Simulation summary

According to PBEsol+U+SOC, GdNbO4 (C2/c) has a largest spin moment on one atom of 6.807 μB and a largest orbital moment on one atom, in size of 0.008 μB.

At the HSE06 level, tetragonal Ta8Ru3Cu5 (P4mm) shows a density of states within about 0.4 eV of the Fermi level of 0.323 states/eV per atom.

At the WC level, orthorhombic SrPd2In (Pmma) (remark: doubtful: it includes the strain energy of another functional's geometry) shows an energy of formation of -0.64 eV/atom.

According to r2SCAN, monoclinic Fe2Pt3Ni2 (Cm) (-3% biaxial strain in the (010) plane, other dimensions held) has a calculated band gap of 0.00 eV.